Calculated properties

DFT (PBEsol) predicts that tetragonal C3Ge (P-4m2) (remark: doubtful: the cell and its end members may not have kept one structure) has a mixing energy relative to C and Ge in the Fd-3m structure of 835.8 meV/atom.